Ni3Se4O10Cl2 in C2/m was studied in r²SCAN, where its largest atomic moment equals 1.64 μB, its magnetisation equals 0.08 T and its lead of parallel spins over the best other order equals -5 meV per magnetic atom.
Within r²SCAN, BaFeIO6 in P312 is found to have a largest atomic moment of 3.92 μB, a magnetisation of 0.00 T and a lead of parallel spins over the best other order of -9 meV per magnetic atom.
Within r²SCAN+U, Ac2CoAl2O7 in P-421m is found to have a largest atomic moment of 2.50 μB, a magnetisation of 0.00 T and a lead of parallel spins over the best other order of -2 meV per magnetic atom.
Within r²SCAN, Li2Mg5Ni3O10 in P-1 (remark: the magnetic order is undecided) is found to have a largest atomic moment of 1.63 μB and a lead of parallel spins over the best other order of -1 meV per magnetic atom.
Sr4Fe2O7 in C2/m was studied in r²SCAN+U, where its largest atomic moment equals 3.81 μB, its magnetisation equals 0.00 T and its lead of parallel spins over the best other order equals -62 meV per magnetic atom.
K2CuFeCl6 in P4/mnc was studied in r²SCAN+rVV10, where its largest atomic moment equals 3.83 μB, its magnetisation equals 0.00 T and its lead of parallel spins over the best other order equals -67 meV per magnetic atom.
Cs2Fe2AuO3 in R32 was studied in r²SCAN, where its largest atomic moment equals 3.27 μB, its magnetisation equals 0.00 T and its lead of parallel spins over the best other order equals -354.8 meV per magnetic atom.
Within r²SCAN, Na2CrTe2 in Immm is found to have a largest atomic moment of 3.74 μB, a magnetisation of 0.00 T and a lead of parallel spins over the best other order of -1 meV per magnetic atom.